Calculated properties

HSE06 on r2SCAN geometries predicts that an In atom (bonded to 6 O; 3.63 Å from the defect) at an O vacancy holding one H (charge +1; as H on metal; the missing O was bonded to 3 In and 1 Ga; nearest metals In at 1.9 Å, In at 2.1 Å, Ga at 2.4 Å, In at 2.4 Å and Ga at 3.3 Å) in amorphous InGaZnO4 (a-InGaZnO4) (remark: such values missed their lab check, which had only other elements; a learned potential made the glass; includes a lasting rearrangement of the glass) has a quadrupole coupling C_Q of ¹¹⁵In of 226 MHz.